| Crystal | Space group | Case | Theory | Remark | Result |
|---|---|---|---|---|---|
| PdAu4Ag3(100) slab | I4/mmm, no. 139 | 4.0-Å-thick slab | DFT (r2SCAN) | - | surface formation energy 1.15 J/m² |
| VRu3Ge2(101) slab | P4/mmm, no. 123 | 8.5-Å-thick slab | DFT (r2SCAN) | - | work function φ 4.40 eV |
| LuPtAs | P6_3/mmc, no. 194 | - | hybrid DFT (HSE06) | - | density of states N(E) averaged over approximately EF ± 0.4 eV 0.174 states/eV per atom |
| LaAg4Si2 | P2/m, no. 10 | - | DFT (r2SCAN) | - | calculated Eg 0.00 eV |
| Pt3Pd(0001) slab | P6_3/mmc, no. 194 | 9.3-Å-thick slab | r2SCAN+D3(BJ)-ATM | doubtful | density of states N(E) averaged over approximately EF ± 0.2 eV 1.681 states/eV per atom |
| HfZr2PtTe8 | P3m1, no. 156 | neutral Te vacancy (V_Te) (site 3 of 8), 36 atoms per supercell | r2SCAN+D3(BJ)+SOC | - | density of states N(E) averaged over approximately EF ± 0.4 eV 0.386 states/eV per atom |
| Ti2NbIn(110) slab | P4/mmm, no. 123 | 7.1-Å-thick slab | r2SCAN+SOC | - | work function φ 4.41 eV |
| PbAt2 | P6_3mc, no. 186 | - | HISS+SOC | - | calculated Eg 0.82 eV |